Calculated properties

According to ωB97M-V//ωB97X-D3(BJ), gaseous NiPr2⁺ (rearranged, cation of: diisopropylaminyl radical) has a ground-state multiplicity of 1.
At the ωB97M-V//ωB97X-D3(BJ) level, gaseous Rh(C2H4)⁺ (cation of: (ethylene)rhodium) shows a ground-state multiplicity of 3.